Simulation summary

[PBE] WRe [Cmmm, no. 65]: density of states within about 0.4 eV of the Fermi level = 0.816 states/eV per atom
[HSE06+D3(BJ)] Sn3Ge3N8 [R3]: theoretical widest gap near the Fermi level = 1.990 eV, theoretical gap between filled and empty levels = 1.990 eV
[PBEsol] tetragonal magnesium difluoride, H-for-F substitution (HF), sublattice concentration 1/16: substitution energy = 5.08 eV
[SevenNet-0 (machine-learned potential)] GeSc2Te4 [I-4m2], Al substituting for Ge, 1 in 5: substitution energy = -0.50 eV
[PBE] C54 titanium disilicide [Fddd, no. 70], (0 0 1)-oriented surface, d_slab = 4.3 Å: work function = 3.94 eV [measured: TiSi2 (Fddd): work function = 3.95 eV]
[PBEsol] wurtzite-derived β-copper(I) gallium oxide, (1 0 0)-oriented surface, d_slab = 13.3 Å: surface energy = 0.80 J/m2
[r²SCAN] SnSi2 [F222, no. 22], +1.6% biaxial strain in the (110) plane: theoretical widest gap near the Fermi level = 0.362 eV, theoretical gap between filled and empty levels = 0.362 eV
[r²SCAN] titanium monosilicide (TiSi), slab model of the (100) surface, approximately 7 Å thick, with Nb on the outermost Ti sites: theoretical band gap = 0.00 eV
[PBE] SrGaAl2Si [P-3m1, no. 164], (11-20)-oriented surface, d_slab = 6.3 Å: density of states within about 0.2 eV of the Fermi level = 0.220 states/eV per atom
[PBEsol] LaGa2 [Cmmm, no. 65], neutral Ga vacancy (VGa), biaxial ε∥ = -2.4% on (11-20), 24 atoms/cell: density of states within about 0.4 eV of the Fermi level = 0.701 states/eV per atom
[PBEsol] TaWMoN3 [P3m1], Nb substituting for Ta, 1 in 4: substitution energy = -0.17 eV
[LDA] SnGeSb2Te5 [Cm, no. 8], (0 1 0)-oriented surface, d_slab = 12.4 Å: theoretical band gap = 0.56 eV